Simulation summary

YAgAu2 intermetallic (Pmmn) by r2SCAN meta-GGA -> shear modulus of elasticity 19.2 GPa, Young's modulus E 54.1 GPa, Poisson ratio (ν) 0.41, density ρ 12.3 g/cm^3, bulk modulus under hydrostatic loading 99.0 GPa, universal anisotropy index A^U 4.7
spinel CuRh2S4 by r2SCAN meta-GGA -> shear modulus of elasticity 36.3 GPa, Young's modulus E 98.9 GPa, Poisson ratio (ν) 0.36, density ρ 5.61 g/cm^3, bulk modulus under hydrostatic loading 120 GPa, universal anisotropy index A^U 0.15 [lab value: density = 5.48 g/cm³ (cuprorhodisite)]
MnV3Sb2(PO4)6 (P1) by r²SCAN+U -> shear modulus of elasticity 27.6 GPa, Young's modulus E 71.0 GPa, Poisson ratio (ν) 0.29, density ρ 3.58 g/cm^3, bulk modulus under hydrostatic loading 55.2 GPa, universal anisotropy index A^U 1.6
Y2Pd2Cu intermetallic (Immm) by r2SCAN meta-GGA -> shear modulus of elasticity 22.9 GPa, Young's modulus E 63.9 GPa, Poisson ratio (ν) 0.39, density ρ 7.49 g/cm^3, bulk modulus under hydrostatic loading 101 GPa, universal anisotropy index A^U 1.6
lead lutetium sulfide PbLu2S4 (Pnma) by r2SCAN meta-GGA -> shear modulus of elasticity 34.0 GPa, Young's modulus E 86.9 GPa, Poisson ratio (ν) 0.28, density ρ 6.91 g/cm^3, bulk modulus under hydrostatic loading 63.3 GPa, universal anisotropy index A^U 0.24 [lab value: PbLu2S4 (phase not stated): density = 6.964 g/cm³ (orthorhombic, X-ray density)]
ZrOS (P213) by r2SCAN meta-GGA -> shear modulus of elasticity 58.3 GPa, Young's modulus E 154 GPa, Poisson ratio (ν) 0.32, density ρ 4.94 g/cm^3, bulk modulus under hydrostatic loading 143 GPa, universal anisotropy index A^U 0.01 [lab value: density = 4.87 g/cm³ (cubic)]
silver cobalt iridium fluoride AgCoIrF6 (P-31c) by r²SCAN+U -> shear modulus of elasticity 14.9 GPa, Young's modulus E 40.9 GPa, Poisson ratio (ν) 0.37, density ρ 6.08 g/cm^3, bulk modulus under hydrostatic loading 46.3 GPa, universal anisotropy index A^U 1.1
γ-Fe2WO6 by r²SCAN+U -> shear modulus of elasticity 85.1 GPa, Young's modulus E 224 GPa, Poisson ratio (ν) 0.32, density ρ 6.82 g/cm^3, bulk modulus under hydrostatic loading 206 GPa, universal anisotropy index A^U 0.23
La4ZnIn2 intermetallic (R-3m) by r2SCAN meta-GGA -> shear modulus of elasticity 13.8 GPa, Young's modulus E 37.1 GPa, Poisson ratio (ν) 0.34, density ρ 6.09 g/cm^3, bulk modulus under hydrostatic loading 39.9 GPa, universal anisotropy index A^U 0.36
ordered HgTe0.75S0.25 (R3m) by r²SCAN+rVV10 -> shear modulus of elasticity 12.2 GPa, Young's modulus E 33.7 GPa, Poisson ratio (ν) 0.38, density ρ 7.81 g/cm^3, bulk modulus under hydrostatic loading 45.7 GPa, universal anisotropy index A^U 1.9
Sm4Co3Ga16 intermetallic (P4/mmm) by r2SCAN meta-GGA -> shear modulus of elasticity 65.8 GPa, Young's modulus E 160 GPa, Poisson ratio (ν) 0.22, density ρ 7.78 g/cm^3, bulk modulus under hydrostatic loading 94.1 GPa, universal anisotropy index A^U 0.09
Mg6PdSn2 intermetallic (P-62m) by r2SCAN meta-GGA -> shear modulus of elasticity 23.0 GPa, Young's modulus E 60.1 GPa, Poisson ratio (ν) 0.31, density ρ 4.24 g/cm^3, bulk modulus under hydrostatic loading 51.2 GPa, universal anisotropy index A^U 0.65